Simulation summary

At the DFT-HSE06 level, interstitial H in a-InGaZnO₄ at a reduced density of 5.53 g/cm³ (mean over 6 sites with 2 In around the site, Fermi level at the conduction band minimum, against ½H2) (remark: a learned potential made the glass; not checked against measurements) shows a defect formation energy for q = -1, with only the hydride counted at q = -1 of 0.75 eV.